DFT results

bare C54-TiSi2(001), inhibitor layer of aniline (bound by aniline → C6H6N* + H*), 1.57 nm² cell; optB88-vdW//r2SCAN+rVV10 (remark: r2SCAN+rVV10 missed its lab check on layers' densities and losses; the slab has a lower form); reaction energy per additional molecule on increasing the coverage from 0 to 0.6 nm⁻²: -1.70 eV; reaction energy per additional molecule on increasing the coverage from 0.6 to 1.3 nm⁻²: -1.71 eV; reaction energy per additional molecule on increasing the coverage from 1.3 to 1.9 nm⁻²: -1.71 eV; reaction energy per additional molecule on increasing the coverage from 1.9 to 2.6 nm⁻²: -1.44 eV; reaction energy per additional molecule on increasing the coverage from 2.6 to 3.2 nm⁻²: -1.36 eV; reaction energy per additional molecule on increasing the coverage from 3.2 to 3.8 nm⁻²: -1.51 eV
a-Al<sub>2</sub>O<sub>3</sub> with an OH site density of 7.2 sites/nm², inhibitor layer of 1,2,4-triazole (bound by triazole + OH* → C2H2N3* + H2O), in-plane cell area 1.11 nm²; HSE06-D3(BJ)//r2SCAN+rVV10 (remark: r2SCAN+rVV10 missed its lab check on layers' densities and losses; another form might fill its gaps; one patch of a glass that a learned potential made; sensitive to the site; some protons have moved; the slab has a lower form); reaction energy per additional molecule on increasing the coverage from 1.8 to 2.7 nm⁻²: -0.43 eV; reaction energy per additional molecule on increasing the coverage from 2.7 to 3.6 nm⁻²: 0.07 eV
pristine (-111) facet of monoclinic-phase HfO<sub>2</sub>, ordered monolayer of the carboxylic acid C12H22O2 (R-COOH → RCOO* + H*, R = undec-10-enyl, H* on a surface anion); BEEF-vdW on rev-vdW-DF2 geometries (remark: not checked against measurements; a small difference, which magnifies errors); ΔE per added molecule (2.29 → 4.58 molecules/nm², ΔE < 0 favorable): -1.5 eV
a-TiO<sub>2</sub> with an OH site density of 4.1 sites/nm², inhibitor layer of 3-hexyne (bound by hexyne + H* → C6H11*), in-plane cell area 1.46 nm²; r2SCAN+rVV10 (remark: this method missed its lab check on layers' densities and losses; one patch of a glass that a learned potential made; sensitive to the site); reaction energy per additional molecule on increasing the coverage from 0 to 0.7 nm⁻²: -1.95 eV; reaction energy per additional molecule on increasing the coverage from 0.7 to 1.4 nm⁻²: -1.74 eV; reaction energy per additional molecule on increasing the coverage from 1.4 to 2 nm⁻²: -1.76 eV; reaction energy per additional molecule on increasing the coverage from 2 to 2.7 nm⁻²: -1.59 eV; reaction energy per additional molecule on increasing the coverage from 2.7 to 3.4 nm⁻²: -1.24 eV